First-principles data

compound  system  method  remark  harmonic vibrational frequency [cm-1]
hydroxylated α-cristobalite SiO2(101) (single silanols, 4.9 OH/nm²)  band of the Si-C stretch of CH2 bonded to C and Si (mixed with the skeletal bend at Si bonded to C, two Cl and O; symmetric Si-O stretch of O bonded to two Si; one mode per cell) at the reacting site after the step O-H* + Si(nPr)Cl3 → O-Si(nPr)Cl2* + HCl, 1.6 nm² cell  DFT-PBEsol  such values missed their lab check in r2SCAN+rVV10; the product may have lower forms  762
2×1-reconstructed (100) face of silicon with each row consisting of identically oriented OH–Si–Si–H dimers  band of the bend of OH bonded to Si (mixed with the rock of CH3 bonded to N; one mode per cell) at the reacting site after the step O-H* + Hf(NEtMe)4 → O-Hf(NEtMe)3* + HNEtMe, 1.2 nm² cell  rev-vdW-DF2  the product may have lower forms  1059